Calculated properties

When a neutral missing N atom in WC-type TaN (Ta-rich case, periodic cell with 36 atoms) is calculated with PBEsol, the ΔE$_f$ is 2.50 eV.
When a neutral Ga-on-In antisite in InGaSSe (P-6m2) (32-atom cell, from the pure elements) is calculated with PBE+D3 (remark: doubtful: it includes the strain energy of another functional's geometry), the ΔE$_f$ is -0.25 eV.
We ran PET-OMat-S (machine-learned potential) on a neutral Te-on-Se antisite defect (next to 3 Ti) in TiHfSe$_2$Te$_2$ (P3m1) (24-atom supercell, elemental reference states) (remark: doubtful: it includes the strain energy of another functional's geometry) and found that its ΔE$_f$ is 0.66 eV.
We ran SevenNet-l3i5 (machine-learned potential) on a neutral missing F atom in CaFCl (P6$_3$/mmc) (24-atom supercell, elemental reference states) and found that its ΔE$_f$ is 5.69 eV.